Calculations on Ni2Ga [P63/mmc] (r2SCAN structure) with r2SCAN with spin–orbit coupling (remark: the lattice has imaginary phonons at 295 K in one or more functionals) yield a ⟨v_F⟩ of 4.98 ×10⁵ m/s.
With DD-PBE0 on r2SCAN geometries, we obtain for interstitial Li in amorphous Zr2Al2O7 (total charge 0, sample mean over the set of cells) (remark: not checked against measurements; a learned potential made the glass; a lower path may be missing; charge or spin leaves the guest in some cells) a barrier for 10 Å migration out of its deepest site of 1.87 eV.